the gas-phase dissociative electron attachment e⁻ + LaCl2(NHMe) → LaCl(NHMe) + Cl⁻ was studied in ωB97M-V//ωB97X-D3(BJ) (remark: not checked against measurements), where its thermodynamic threshold energy at 0 K equals 1.92 eV.
Within rev-vdW-DF2, the band of the bend of OH bonded to two Hf (the highest in wavenumber of 3 such; one mode per cell) at the reacting site after the step O-H* + MoO2Cl2 → O-MoO2Cl* + HCl on hydroxylated monoclinic HfO2(-111), with 2.3 terminal OH and 2.3 bridging OH per nm² (1.3 nm² cell) (remark: such values missed their lab check in r2SCAN+rVV10; the product may have lower forms) is found to have a harmonic normal-mode frequency of 1026 cm^-1.
near-interface O vacancy in Si₄O₅N₂/Si(001) (0.3 Å into the amorphous Si4O5N2 from interface 1, total charge 0, reaction: Si-Si + HF → Si-F + H-Si) was studied in HSE06 (remark: one path at one site in one model; the reactants have a lower arrangement; not checked against measurements), where its energy change from the isolated neutral site and gaseous HF to the initial state equals 0.92 eV.
Within HSE06 (partly with r2SCAN force constants) + T-matrix and Boltzmann transport, a silicon-on-nitrogen substitution in cubic boron nitride (N_defect = 1e20 cm^-3, charge state -1, free-carrier scattering omitted) (remark: the same calculation in r2SCAN missed its lab check on dopants that give free carriers; the defect's scattering is probably a little low) is found to have a κL reduction at 300 K of 43 % and a thermal resistivity increment ΔW (300 K) of 0.82 m K/kW.
An O atom (neighbours Zn at 2.03 Å (which has 4 O), In at 2.09 Å (5 O), In at 2.12 Å (5 O), In at 2.34 Å (6 O); 2.43 Å from the defect) at an O vacancy (charge +2; the missing O was bonded to 2 In and 2 Zn; nearest metals In at 2.4 Å, Zn at 2.7 Å, In at 2.8 Å, Zn at 3.2 Å and In at 3.6 Å) in amorphous 2:1:2 indium-gallium-zinc oxide (broadening = 1 eV, energy calibrated to expt. ZnO peak) was studied in r2SCAN with half a core hole (remark: such values missed their lab check; a learned potential made the glass; includes a lasting rearrangement of the glass), where its leading-edge position of the O K-edge XAS at σ_abs = 0.25 Mb equals 531.49 eV, its O K-edge XAS centroid (528–548 eV) equals 538.46 eV, its 1st peak energy in O K-XANES (of 3 peaks) equals 534.9 eV, its position of the 2nd of 3 oxygen K-edge absorption peaks equals 537.3 eV and its hν at O K-edge XAS peak 3 of 3 equals 545.9 eV.
the gas-phase dissociative ionization e⁻ + GaMe2(OAc) → GaMe(OAc)⁺ + CH3 + 2 e⁻ was studied in B2GP-PLYP-D3(BJ)//ωB97X-D3(BJ) (remark: not checked against measurements), where its thermodynamic threshold energy at 0 K equals 9.60 eV.
C trapped at a vacancy of Ru in RuAl (Pm-3m) (C next to 2 Al and 3 Ru, including the vacancy's formation, C taken from CH4 with release of H2, removed Ru referred to the pure element) was studied in PBEsol on rescaled r2SCAN geometries (remark: not checked against measurements; a site further from the vacancy may bind it more), where its heat of solution without zero-point correction equals 4.34 eV and its solution energy E_sol with r²SCAN ZPE equals 3.81 eV.
(336̄7)[11̄00] symmetric tilt grain boundary in hcp Ru was studied in r2SCAN (remark: not checked against measurements), where its work of separation (W_sep) equals 5.11 J/m².
Within HISS, Te on O's site in monoclinic ZrO2 (P21/c) (on the O site with 4 Zr neighbours at a mean 2.21 Å, net spin 0 μB at charge +4 and 1 μB at charge +3) (remark: it has rearranged away from the named sites; one charge is never the lowest (negative U); an unsure charge correction; the host also self-traps holes; such values missed their lab check) is found to have a full width at half maximum of the emission band at 0 K for hole capture at charge +3 of 0.58 eV.
Heusler Ni₂TiIn (relaxed using the r2SCAN functional) was studied in r2SCAN (remark: the lattice has imaginary phonons at 295 K in one or more functionals), where its vF (Fermi-surface average) equals 3.26 ×10⁵ m/s.
V_O + 2 F near the a-Al₂O₃/a-InGaZnO₄ interface (distance from interface 1 into the amorphous Al₂O₃: 0.6 Å) was studied in r2SCAN (remark: one site in one model; a lower structure may be missing; includes a wider rearrangement of the stack; not checked against measurements), where its total binding energy with respect to 2 isolated F atoms (positive = stable), Fermi level at the a-InGaZnO₄ valence band edge equals 5.83 eV, its energy released on binding 2 free F atoms, for EF at mid-gap of amorphous InGaZnO₄ equals 7.34 eV and its binding energy of 2 F relative to free atoms (positive = bound), with the Fermi level at the conduction band minimum of amorphous InGaZnO₄ equals 8.85 eV.
Within r2SCAN + Landauer transport, the (213) twin boundary in MnP-type NiSi (remark: this method missed its lab check on pure metals' clean boundaries) is found to have an ASR (area-specific resistance) of 2.48 fΩ m², an average probability of electron reflection of 60.0 % and an area-normalised Landauer conductance, G/A of 0.2417 ×10¹⁵ S/m².
the reaction MoH2(EtCp)2* + O* → MoH2(EtCp)* + cyclo[C(CH2CH3)(O)CHCHCHCH]* on Mo(110) was studied in harmonic transition-state theory on RPBE//rev-vdW-DF2 (remark: the saddle is only one stage's, and another may be higher; the barrier may be too low, as DFT didn't follow the whole path; DFT didn't follow the whole path), where its log10 of the forward reaction rate per site in s⁻¹ at unit coverages and 200 °C equals -9.5, its log10 of the forward reaction rate per site in s⁻¹ at unit coverages and 300 °C equals -5.7, its log10 of the forward reaction rate per site in s⁻¹ at unit coverages and 400 °C equals -3.0 and its lg(k_rev/s⁻¹) at 300 °C, site-normalised, unit coverages equals 3.0.
Within r2SCAN, palladium at an interstitial site in CoSi₂ (cobalt disilicide) (Fm3̄m, #225) (remark: not checked against measurements) is found to have a formation energy relative to the most stable Pd site in the extreme Co-rich limit, where a native defect has zero formation energy of 0.65 eV, a formation energy relative to the most stable Pd site in the extreme Si-rich limit, where a native defect has zero formation energy of 1.59 eV and a ΔEf relative to the most stable Pd site (midpoint chemical potentials) of 1.12 eV.
Within PBE0-D3(BJ), the gas-phase reaction GaH2(NEtMe) → GaH2(NHMe) + C2H4 (remark: not checked against measurements) is found to have a ΔH‡_298K for a single step of 292.2 kJ/mol and a single-step entropy of activation, ΔS‡, at 298 K and 1 bar of 2 J/(mol K).
Within r2SCAN+rVV10, the reaction Pd* + 2 Cl* + 2 NH3(g) → Pd vacancy + PdCl2(NH3)2(g) at a top Pd atom (originally bonded to 4 Cl) on α-PdCl₂ (110) surface (surface area of 1.55 nm² per cell) (remark: not checked against measurements) is found to have an overall reaction energy, normalized per atom removed of 1.49 eV.